Computed values

r2SCAN+D3(BJ) gives tantalum disulphide [#187] (in the unit cell of TaSe2) a density of states within about 0.4 eV of the Fermi level of 0.654 states/eV per atom.
vdW-DF3-opt1 gives HfV6P4 [#187] a density of states within about 0.4 eV of the Fermi level of 0.861 states/eV per atom.
GGA-PBEsol predicts that Co6SnTeSe [I4mm] (no spin) has a density of states within about 0.4 eV of the Fermi level of 1.420 states/eV per atom and an energy relative to the ferromagnetic start of 18.72 meV per Co atom.
r²SCAN gives Ba2CuNi3P8 [#115] ([110] axis strained uniaxially by -2.4%) a density of states within about 0.4 eV of the Fermi level of 0.316 states/eV per atom, an energy relative to the unstrained cell of 3.876 meV/atom and a uniaxial stress, positive in tension of -2.944 GPa.
rVV10+SOC gives yttrium disilicide [#15] (in the unit cell of NpSi2) a density of states within about 0.4 eV of the Fermi level of 0.433 states/eV per atom.
r²SCAN predicts that CoPtNi4Al8 [P2/m] has a density of states within about 0.4 eV of the Fermi level of 0.268 states/eV per atom.
HSE predicts that SRO327 [#139] has a density of states within about 0.4 eV of the Fermi level of 0.179 states/eV per atom, a spin polarisation near the Fermi level of -95.89 % and a largest spin moment on one atom of 1.261 μB.
DFT-LDA gives NbCo3Ge2 [#194] a density of states within about 0.4 eV of the Fermi level of 0.741 states/eV per atom and a largest spin moment on one atom of 0.000 μB.
DFT-LDA predicts that FeBiO4 [I41/a] has a density of states within about 0.4 eV of the Fermi level of 0.328 states/eV per atom, a spin polarisation near the Fermi level of 78.79 % and a largest spin moment on one atom of 2.561 μB.
GGA-PBEsol predicts that Hf2CoNiSi2Ge2 [#1] (ordered P1 structure with 50% unlike-atom pairs) has a density of states within about 0.4 eV of the Fermi level of 0.382 states/eV per atom and an energy relative to the Pm order with 75% unlike pairs of 1.160 meV/atom.
GGA-PBEsol predicts that Y3Ni3Zn2N2 [R-3m] has a density of states within about 0.4 eV of the Fermi level of 0.494 states/eV per atom.
HSE predicts that Ti3SnSe3Te5 [#156] (in the unit cell of Ti3VSe3Te5) has a density of states within about 0.4 eV of the Fermi level of 0.245 states/eV per atom.
vdW-DF-cx gives Y4CoPtPd [#10] a density of states within about 0.4 eV of the Fermi level of 0.723 states/eV per atom.
rMS-RPBEl gives In2Al4N3As3 [#156] a density of states within about 0.4 eV of the Fermi level of 0.081 states/eV per atom.
r²SCAN gives SrMg2Rh4Si4 [#121] (P = 5 GPa) a density of states within about 0.4 eV of the Fermi level of 0.325 states/eV per atom.
GGA-PBEsol predicts that Nb11W [#71] ([010] axis strained uniaxially by +0.75%) has a density of states within about 0.4 eV of the Fermi level of 1.302 states/eV per atom, an energy relative to the unstrained cell of 0.246 meV/atom and a uniaxial stress, positive in tension of 0.572 GPa.
r²SCAN gives CoPd2 [#71] (up-up-down-down antiferromagnetic order) a density of states within about 0.4 eV of the Fermi level of 0.843 states/eV per atom and a largest spin moment on one atom of 2.296 μB.
EV93 predicts that Co3Sn4 [#12] (in the ferromagnetic phase) has a density of states within about 0.4 eV of the Fermi level of 0.874 states/eV per atom, a spin polarisation near the Fermi level of -30.53 % and a largest spin moment on one atom of 0.634 μB.
r2SCAN+SOC gives La2BiTe [#67] (biaxial ε∥ = -0.75%, (001) plane) a density of states within about 0.4 eV of the Fermi level of 0.513 states/eV per atom.
LAK gives HfWN2 [#174] (biaxial ε∥ = +1.6%, (10-10) plane) a density of states within about 0.4 eV of the Fermi level of 0.160 states/eV per atom.
GGA-PBEsol predicts that ScMn3Cu12 [#123] (remark: not the ground state) has a density of states within about 0.4 eV of the Fermi level of 0.721 states/eV per atom, a spin polarisation near the Fermi level of -52.04 % and a largest spin moment on one atom of 3.639 μB.
optB88-vdW gives Ga4N2PAs [#156] (ordered P3m1 structure with 20% unlike-atom pairs) a density of states within about 0.4 eV of the Fermi level of 0.069 states/eV per atom.
r²SCAN predicts that Pt2NiAgCo8 [#10] (in the unit cell of Pt2NiAgCu8) has a density of states within about 0.4 eV of the Fermi level of 0.801 states/eV per atom, a spin polarisation near the Fermi level of -69.54 % and a largest spin moment on one atom of 2.085 μB.
vdW-DF-C09 gives C6H14AuN4O12 [#2] a density of states within about 0.4 eV of the Fermi level of 0.076 states/eV per atom.